Cl at the (10-13)[1-210] symmetric tilt grain boundary in hcp Ru (1.5 solute atoms per nm²) was studied in PBEsol (remark: the same calculation in r2SCAN missed its lab check), where its most negative segregation energy among the sites, from the most stable site in bulk Ru (negative = attractive) equals -1.33 eV.